Within r²SCAN, MoPt2-type WPt2 (evaluated at temperature T = 300 K) (remark: metallic, and in good metals electrons carry most of the heat; the lattice part leaves out scattering by electrons, so may be too high) is found to have an electronic thermal conductivity κe at 300 K estimated using the Wiedemann-Franz law of 45 W m⁻¹ K⁻¹, an a-axis lattice thermal conductivity of 21 W m⁻¹ K⁻¹, a lattice thermal conductivity along the b axis of 12 W m⁻¹ K⁻¹ and a LTC along the c-axis of 10 W m⁻¹ K⁻¹.
trigonal Pd2In3 [P-3m1] (evaluated at temperature T = 300 K) was studied in r²SCAN (remark: metallic, and in good metals electrons carry most of the heat; the lattice part leaves out scattering by electrons, so may be too high), where its electronic thermal conductivity κe at 300 K estimated using the Wiedemann-Franz law equals 84 W m⁻¹ K⁻¹, its a-axis lattice thermal conductivity equals 2.1 W m⁻¹ K⁻¹, its lattice thermal conductivity along the b axis equals 2.1 W m⁻¹ K⁻¹ and its LTC along the c-axis equals 2.6 W m⁻¹ K⁻¹.
In the lab, Cu2GeTe3 (phase not stated) shows a thermal conductivity of 13 W/(m K) (polycrystal, 298 K). orthorhombic Cu2GeTe3 [Imm2] (evaluated at temperature T = 300 K) was studied in r2SCAN+rVV10 (remark: metallic, and in good metals electrons carry most of the heat; the lattice part leaves out scattering by electrons, so may be too high), where its PBEsol+SOC carrier thermal conductivity LσT at 300 K equals 9.8 W m⁻¹ K⁻¹, its phonon thermal conductivity (κph) equals 9.8 W m⁻¹ K⁻¹, its lattice thermal conductivity κl in the absence of isotopic disorder equals 10 W m⁻¹ K⁻¹, its lattice thermal conductivity κL for 100 nm grains equals 4.8 W m⁻¹ K⁻¹, its lattice thermal diffusivity αL equals 6.5 mm²/s, its ρc_v equals 1.51 MJ/(m³ K) and its anharmonic phonon line width in % of frequency (heat-capacity-weighted average) equals 1.2.
B11 TiAu [P4/nmm] (evaluated at temperature T = 300 K) was studied in r²SCAN (remark: metallic, and in good metals electrons carry most of the heat; the lattice part leaves out scattering by electrons, so may be too high), where its electronic thermal conductivity κe at 300 K estimated using the Wiedemann-Franz law equals 46 W m⁻¹ K⁻¹, its κL ∥ a (within one 100 nm grain) equals 7.4 W m⁻¹ K⁻¹, its κL along b in a single 100 nm grain equals 7.4 W m⁻¹ K⁻¹ and its κL ∥ c (within one 100 nm grain) equals 4.8 W m⁻¹ K⁻¹.
epsilon-NiIn [P6/mmm] (evaluated at temperature T = 300 K) was studied in r²SCAN (remark: metallic, and in good metals electrons carry most of the heat; the lattice part leaves out scattering by electrons, so may be too high), where its electronic thermal conductivity κe at 300 K estimated using the Wiedemann-Franz law equals 89 W m⁻¹ K⁻¹, its a-axis lattice thermal conductivity equals 5.2 W m⁻¹ K⁻¹, its lattice thermal conductivity along the b axis equals 5.2 W m⁻¹ K⁻¹ and its LTC along the c-axis equals 6.4 W m⁻¹ K⁻¹.
monoclinic Ni3PtSi4 [P2_1/m] (evaluated at temperature T = 300 K) was studied in r²SCAN (remark: metallic, and in good metals electrons carry most of the heat; the lattice part leaves out scattering by electrons, so may be too high), where its electronic thermal conductivity κe at 300 K estimated using the Wiedemann-Franz law equals 44 W m⁻¹ K⁻¹, its a-axis lattice thermal conductivity equals 4.9 W m⁻¹ K⁻¹, its lattice thermal conductivity along the b axis equals 5.7 W m⁻¹ K⁻¹ and its LTC along the c-axis equals 4.8 W m⁻¹ K⁻¹.
Within r²SCAN, Heusler Co2MnGe (evaluated at temperature T = 300 K) (remark: metallic, and in good metals electrons carry most of the heat; the lattice part leaves out scattering by electrons, so may be too high) is found to have an electronic thermal conductivity at 300 K from the Wiedemann–Franz law (PBEsol) of 67 W m⁻¹ K⁻¹, a phonon thermal conductivity (κph) of 32 W m⁻¹ K⁻¹, a lattice thermal conductivity κl in the absence of isotopic disorder of 35 W m⁻¹ K⁻¹, a lattice thermal conductivity κL for 100 nm grains of 23 W m⁻¹ K⁻¹, a lattice thermal diffusivity αL of 9.7 mm²/s, a ρc_v of 3.28 MJ/(m³ K) and an anharmonic phonon line width in % of frequency (heat-capacity-weighted average) of 0.38.
Within r²SCAN, orthorhombic NiSi [Pmmn] (evaluated at temperature T = 300 K) (remark: metallic, and in good metals electrons carry most of the heat; the lattice part leaves out scattering by electrons, so may be too high) is found to have an electronic thermal conductivity κe at 300 K estimated using the Wiedemann-Franz law of 76 W m⁻¹ K⁻¹, a phonon thermal conductivity (κph) of 15 W m⁻¹ K⁻¹, a lattice thermal conductivity κl in the absence of isotopic disorder of 16 W m⁻¹ K⁻¹, a lattice thermal conductivity κL for 100 nm grains of 10 W m⁻¹ K⁻¹, a lattice thermal diffusivity αL of 4.7 mm²/s, a ρc_v of 3.21 MJ/(m³ K) and an anharmonic phonon line width in % of frequency (heat-capacity-weighted average) of 1.3.
Within r2SCAN+rVV10, rhombohedral Bi3Se4 [R-3m] (evaluated at temperature T = 300 K) (remark: metallic, and in good metals electrons carry most of the heat; the lattice part leaves out scattering by electrons, so may be too high) is found to have a PBEsol+SOC carrier thermal conductivity LσT at 300 K of 8.2 W m⁻¹ K⁻¹, an a-axis lattice thermal conductivity of 1.3 W m⁻¹ K⁻¹, a lattice thermal conductivity along the b axis of 1.3 W m⁻¹ K⁻¹ and a LTC along the c-axis of 0.77 W m⁻¹ K⁻¹.
tetragonal ZrTiN2 [P4/mmm] (evaluated at temperature T = 300 K) was studied in r²SCAN (remark: metallic, and in good metals electrons carry most of the heat; the lattice part leaves out scattering by electrons, so may be too high), where its electronic thermal conductivity κe at 300 K estimated using the Wiedemann-Franz law equals 29 W m⁻¹ K⁻¹, its a-axis lattice thermal conductivity equals 22 W m⁻¹ K⁻¹, its lattice thermal conductivity along the b axis equals 22 W m⁻¹ K⁻¹ and its LTC along the c-axis equals 20 W m⁻¹ K⁻¹.
Within r²SCAN, L10 FeNi [P4/mmm] (at 300 K) (remark: metallic, and in good metals electrons carry most of the heat; the lattice part leaves out scattering by electrons, so may be too high) is found to have an electronic thermal conductivity at 300 K from the Wiedemann–Franz law (PBEsol) of 270 W m⁻¹ K⁻¹, an a-axis lattice thermal conductivity of 42 W m⁻¹ K⁻¹, a lattice thermal conductivity along the b axis of 42 W m⁻¹ K⁻¹ and a LTC along the c-axis of 33 W m⁻¹ K⁻¹.
Within r²SCAN, ScIn2S4 [Imma] (at 300 K) (remark: metallic, and in good metals electrons carry most of the heat; the lattice part leaves out scattering by electrons, so may be too high) is found to have an electronic thermal conductivity κe at 300 K estimated using the Wiedemann-Franz law of 4.5 W m⁻¹ K⁻¹, an a-axis lattice thermal conductivity of 1.8 W m⁻¹ K⁻¹, a lattice thermal conductivity along the b axis of 1.4 W m⁻¹ K⁻¹ and a LTC along the c-axis of 1.5 W m⁻¹ K⁻¹.
Measurements on WSi2 (I4/mmm) find a thermal conductivity of 0.48 W/(cm K) (tetragonal). Within r²SCAN, alpha-WSi2 (evaluated at temperature T = 300 K) (remark: metallic, and in good metals electrons carry most of the heat; the lattice part leaves out scattering by electrons, so may be too high) is found to have an electronic thermal conductivity κe at 300 K estimated using the Wiedemann-Franz law of 71 W m⁻¹ K⁻¹, a phonon thermal conductivity (κph) of 30 W m⁻¹ K⁻¹, a lattice thermal conductivity κl in the absence of isotopic disorder of 32 W m⁻¹ K⁻¹, a lattice thermal conductivity κL for 100 nm grains of 17 W m⁻¹ K⁻¹, a lattice thermal diffusivity αL of 11 mm²/s, a ρc_v of 2.63 MJ/(m³ K) and an anharmonic phonon line width in % of frequency (heat-capacity-weighted average) of 0.44.
Within r²SCAN, luberoite (Pt5Se4) (evaluated at temperature T = 300 K) (remark: metallic, and in good metals electrons carry most of the heat; the lattice part leaves out scattering by electrons, so may be too high) is found to have an electronic thermal conductivity at 300 K from the Wiedemann–Franz law (PBEsol) of 33 W m⁻¹ K⁻¹, an a-axis lattice thermal conductivity of 9.9 W m⁻¹ K⁻¹, a lattice thermal conductivity along the b axis of 13 W m⁻¹ K⁻¹ and a LTC along the c-axis of 4.4 W m⁻¹ K⁻¹.
Within r²SCAN, Pt2In3 [P-3m1] (at 300 K) (remark: metallic, and in good metals electrons carry most of the heat; the lattice part leaves out scattering by electrons, so may be too high) is found to have an electronic thermal conductivity κe at 300 K estimated using the Wiedemann-Franz law of 80 W m⁻¹ K⁻¹, a phonon thermal conductivity (κph) of 2.0 W m⁻¹ K⁻¹, a lattice thermal conductivity κl in the absence of isotopic disorder of 2.0 W m⁻¹ K⁻¹, a lattice thermal conductivity κL for 100 nm grains of 1.4 W m⁻¹ K⁻¹, a lattice thermal diffusivity αL of 1.0 mm²/s, a ρc_v of 2.01 MJ/(m³ K) and an anharmonic phonon line width in % of frequency (heat-capacity-weighted average) of 3.6.
cubic Ti2C [Fd-3m] (evaluated at temperature T = 300 K) was studied in r²SCAN (remark: metallic, and in good metals electrons carry most of the heat; the lattice part leaves out scattering by electrons, so may be too high), where its electronic thermal conductivity κe at 300 K estimated using the Wiedemann-Franz law equals 27 W m⁻¹ K⁻¹, its phonon thermal conductivity (κph) equals 49 W m⁻¹ K⁻¹, its lattice thermal conductivity κl in the absence of isotopic disorder equals 53 W m⁻¹ K⁻¹, its lattice thermal conductivity κL for 100 nm grains equals 19 W m⁻¹ K⁻¹, its lattice thermal diffusivity αL equals 21 mm²/s, its ρc_v equals 2.33 MJ/(m³ K) and its anharmonic phonon line width in % of frequency (heat-capacity-weighted average) equals 0.46.
oP10-CrB4 (evaluated at temperature T = 300 K) was studied in r²SCAN (remark: metallic, and in good metals electrons carry most of the heat; the lattice part leaves out scattering by electrons, so may be too high), where its electronic thermal conductivity κe at 300 K estimated using the Wiedemann-Franz law equals 47 W m⁻¹ K⁻¹, its phonon thermal conductivity (κph) equals 73 W m⁻¹ K⁻¹, its lattice thermal conductivity κl in the absence of isotopic disorder equals 81 W m⁻¹ K⁻¹, its lattice thermal conductivity κL for 100 nm grains equals 35 W m⁻¹ K⁻¹, its lattice thermal diffusivity αL equals 23 mm²/s, its ρc_v equals 3.13 MJ/(m³ K) and its anharmonic phonon line width in % of frequency (heat-capacity-weighted average) equals 0.27.
Within r²SCAN, kotulskite (PdTe) [P63/mmc] (at 300 K) (remark: metallic, and in good metals electrons carry most of the heat; the lattice part leaves out scattering by electrons, so may be too high) is found to have an electronic thermal conductivity κe at 300 K estimated using the Wiedemann-Franz law of 26 W m⁻¹ K⁻¹, a phonon thermal conductivity (κph) of 1.2 W m⁻¹ K⁻¹, a lattice thermal conductivity κl in the absence of isotopic disorder of 1.2 W m⁻¹ K⁻¹, a lattice thermal conductivity κL for 100 nm grains of 1.0 W m⁻¹ K⁻¹, a lattice thermal diffusivity αL of 0.67 mm²/s, a ρc_v of 1.87 MJ/(m³ K) and an anharmonic phonon line width in % of frequency (heat-capacity-weighted average) of 6.5.
In experiments on Ni3Si (Pm-3m), the thermal conductivity is 18.2 W/(m K) (293 K). Within r²SCAN, L12 Ni3Si (evaluated at temperature T = 300 K) (remark: metallic, and in good metals electrons carry most of the heat; the lattice part leaves out scattering by electrons, so may be too high) is found to have an electronic thermal conductivity κe at 300 K estimated using the Wiedemann-Franz law of 20 W m⁻¹ K⁻¹, a phonon thermal conductivity (κph) of 12 W m⁻¹ K⁻¹, a lattice thermal conductivity κl in the absence of isotopic disorder of 12 W m⁻¹ K⁻¹, a lattice thermal conductivity κL for 100 nm grains of 8.4 W m⁻¹ K⁻¹, a lattice thermal diffusivity αL of 3.2 mm²/s, a ρc_v of 3.57 MJ/(m³ K) and an anharmonic phonon line width in % of frequency (heat-capacity-weighted average) of 2.0.
alpha-Zr5Si4 (evaluated at temperature T = 300 K) was studied in r²SCAN (remark: metallic, and in good metals electrons carry most of the heat; the lattice part leaves out scattering by electrons, so may be too high), where its electronic thermal conductivity κe at 300 K estimated using the Wiedemann-Franz law equals 8.9 W m⁻¹ K⁻¹, its phonon thermal conductivity (κph) equals 7.5 W m⁻¹ K⁻¹, its lattice thermal conductivity κl in the absence of isotopic disorder equals 7.6 W m⁻¹ K⁻¹, its lattice thermal conductivity κL for 100 nm grains equals 3.8 W m⁻¹ K⁻¹, its lattice thermal diffusivity αL equals 3.7 mm²/s, its ρc_v equals 2.00 MJ/(m³ K) and its anharmonic phonon line width in % of frequency (heat-capacity-weighted average) equals 0.72.
Ta2GaC MAX phase [P63/mmc] (at 300 K) was studied in r²SCAN (remark: metallic, and in good metals electrons carry most of the heat; the lattice part leaves out scattering by electrons, so may be too high), where its electronic thermal conductivity κe at 300 K estimated using the Wiedemann-Franz law equals 38 W m⁻¹ K⁻¹, its a-axis lattice thermal conductivity equals 22 W m⁻¹ K⁻¹, its lattice thermal conductivity along the b axis equals 22 W m⁻¹ K⁻¹ and its LTC along the c-axis equals 15 W m⁻¹ K⁻¹.
Experiment gives Nb3B4 (Immm) a thermal conductivity of 20.5 W/(m K) (300 K). orthorhombic Nb3B4 [Immm] (evaluated at temperature T = 300 K) was studied in r²SCAN (remark: metallic, and in good metals electrons carry most of the heat; the lattice part leaves out scattering by electrons, so may be too high), where its electronic thermal conductivity κe at 300 K estimated using the Wiedemann-Franz law equals 74 W m⁻¹ K⁻¹, its phonon thermal conductivity (κph) equals 89 W m⁻¹ K⁻¹, its lattice thermal conductivity κl in the absence of isotopic disorder equals 93 W m⁻¹ K⁻¹, its lattice thermal conductivity κL for 100 nm grains equals 33 W m⁻¹ K⁻¹, its lattice thermal diffusivity αL equals 32 mm²/s, its ρc_v equals 2.76 MJ/(m³ K) and its anharmonic phonon line width in % of frequency (heat-capacity-weighted average) equals 0.28.
Within r²SCAN, γ-CuTi-type TiAg (evaluated at temperature T = 300 K) (remark: metallic, and in good metals electrons carry most of the heat; the lattice part leaves out scattering by electrons, so may be too high) is found to have an electronic thermal conductivity κe at 300 K estimated using the Wiedemann-Franz law of 71 W m⁻¹ K⁻¹, an a-axis lattice thermal conductivity of 11 W m⁻¹ K⁻¹, a lattice thermal conductivity along the b axis of 11 W m⁻¹ K⁻¹ and a LTC along the c-axis of 3.1 W m⁻¹ K⁻¹.
TiAl3-type Pd3In [I4/mmm] (evaluated at temperature T = 300 K) was studied in r²SCAN (remark: metallic, and in good metals electrons carry most of the heat; the lattice part leaves out scattering by electrons, so may be too high), where its electronic thermal conductivity κe at 300 K estimated using the Wiedemann-Franz law equals 170 W m⁻¹ K⁻¹, its κL ∥ a (within one 100 nm grain) equals 4.7 W m⁻¹ K⁻¹, its κL along b in a single 100 nm grain equals 4.7 W m⁻¹ K⁻¹ and its κL ∥ c (within one 100 nm grain) equals 6.3 W m⁻¹ K⁻¹.